First-principles data

crystal & space group & case & theory & remark & E$_{form}$ [eV] \\
\hline
Pt5NiAl9 & P3m1 & neutral Al vacancy (site 1 of 9), 45-atom cell, from the pure elements & r²SCAN & - & 2.38 \\
Al$_6$Ni$_3$CoRu$_2$ & P3m1 & neutral vacant Ni site (Va$_\text{Ni}$) (site 1 of 3), 36-atom cell, from the pure elements & r²SCAN+rVV10 & - & 0.83 \\
Al$_3$MoTi$_4$ & Cm & neutral Mo-on-Al antisite (Mo$_\text{Al}$) (next to 4 Al, 2 Mo and 6 Ti), 32-atom cell, from the pure elements & HSE06 & doubtful: it includes the strain energy of another functional's geometry & 0.97 \\
InGa5P6 & R3 & neutral P interstitial, 24-atom cell, from the pure elements & TM & doubtful: it includes the strain energy of another functional's geometry & 2.58 \\
Ta3Mo & P4/nmm & neutral Mo vacancy, 32-atom cell, Ta-rich & PBEsol & - & 2.70 \\
Mo$_3$WSe$_6$Te$_2$ & P$\bar{6}$m2 & neutral W-on-Mo antisite (W$_\text{Mo}$) (site 1 of 2), 36-atom cell, from the pure elements & HSE06 & doubtful: it includes the strain energy of another functional's geometry & 0.36 \\
MgPt6Al & P4/mmm & neutral Pt-on-Al antisite, 32-atom cell, from the pure elements & rev-vdW-DF2 & doubtful: it includes the strain energy of another functional's geometry & 3.25 \\
GaCr$_8$Ta$_3$ & P3m1 & neutral vacant Cr site (Va$_\text{Cr}$) (site 2 of 4), 36-atom cell, from the pure elements & r²SCAN-L & doubtful: it includes the strain energy of another functional's geometry & 2.20 \\
VTiGe & I4/mmm & neutral vacant Ge site (Va$_\text{Ge}$), 30-atom cell, from the pure elements & PBEsol & - & 3.95 \\
Zn$_2$Cd$_3$S$_3$Se$_2$ & Imm2 & neutral interstitial Li (Li$_\text{i}$), 30-atom cell, from the pure elements & HSE06 & doubtful: it includes the strain energy of another functional's geometry & 0.39 \\
Y$_6$Ge$_2$Se$_3$S & P$\bar{1}$ & neutral vacant Y site (Va$_\text{Y}$) (next to 1 Ge, 2 S and 3 Se), 36-atom cell, from the pure elements & r²SCAN & - & 2.20 \\
HgScCsF$_6$ & P312 & neutral interstitial H (H$_\text{i}$), 27-atom cell, from the pure elements & r²SCAN & - & 0.43 \\